Calculated properties

DFT (r2SCAN) run on Mo2W2TaC5 in P-6m2 finished: V/N = 10.6 Å3/atom